Computed values

Compound	Space group	Case	Functional	Remark	Result	lab value
IrPTe	No. 61	-	r2SCAN	-	cell length a 6.069 angstrom; unit-cell parameter b 6.089 angstrom; c-axis length 12.30 angstrom	-
CrIr5	P4/mmm	Ni substituting for Ir (site 2 of 3), 1 in 45	r2SCAN	-	cell length a 2.696 angstrom; c-axis length 11.31 angstrom; mean distance between the dopant and its 12 nearest neighbours 2.707 angstrom; change in cell volume per atom -0.400 %	-
sulphotsumoite (Bi3Te2S)	-	aluminum substituting for bismuth (next to 3 S), 1 in every 18 substituted	r2SCAN+D3(BJ)	-	cell length a 4.306 angstrom; c-axis length 23.98 angstrom; mean distance between the dopant and its 3 nearest neighbours 2.233 angstrom; change in cell volume per atom -0.046 %	-
Rb2NiBr4Cl2	I4/mmm	-	r2SCAN	-	cell length a 7.147 angstrom; c-axis length 10.33 angstrom	-
HfS2	R-3m	-	HSE06+D3	-	cell length a 3.618 angstrom; c-axis length 18.43 angstrom; ρ 5.786 g/cm^3; mean nearest-neighbour (NN) spacing 2.533 angstrom; average distance between Hf and its 6 nearest neighbours 2.533 angstrom	HfS2 (P-3m1): density 6.03 g/cm³
ScPt2	No. 70	Ni_{Pt} (next to 6 Pt and 6 Sc), substitution level 1/16	r2SCAN	-	cell length a 5.596 angstrom; unit-cell parameter b 5.597 angstrom; c-axis length 24.78 angstrom; mean distance between the dopant and its 12 nearest neighbours 2.835 angstrom; change in cell volume per atom -0.848 %	-
VFeIrRh	No. 119	Mo_{Fe}, substitution level 1/8	PBEsol	doubtful	cell length a 3.796 angstrom; c-axis length 7.219 angstrom; mean distance between the dopant and its 12 nearest neighbours 2.676 angstrom; change in cell volume per atom 1.082 %	-
Rb5Co2O4	No. 2	Fe_{Co} (3-fold site), substitution level 1/8	r2SCAN	-	cell length a 6.963 angstrom; unit-cell parameter b 9.252 angstrom; c-axis length 9.586 angstrom; mean distance between the dopant and its 3 nearest neighbours 1.870 angstrom; change in cell volume per atom 0.350 %	-
MgY4In3	No. 139	-	r2SCAN	-	cell length a 5.304 angstrom; c-axis length 15.09 angstrom; ρ 5.667 g/cm^3; mean nearest-neighbour (NN) spacing 3.228 angstrom; minimum interatomic distance 3.217 angstrom	-
Y3Pd12Bi	No. 123	-	r2SCAN	-	cell length a 4.092 angstrom; c-axis length 16.40 angstrom	-
Cd2Si2PAs3	No. 5	-	r2SCAN	-	cell length a 12.23 angstrom; unit-cell parameter b 5.885 angstrom; c-axis length 5.845 angstrom	-
In3GaSb4	I-42m	-	r2SCAN	-	cell length a 6.459 angstrom; c-axis length 12.85 angstrom	-